Calculated properties

Formula	Symmetry	Case	Method	DOS within ~0.2 eV of E_F [states/eV per atom]
orthorhombic nickel monosilicide	No. 62	+2% biaxial strain in the (001) plane	r²SCAN	0.249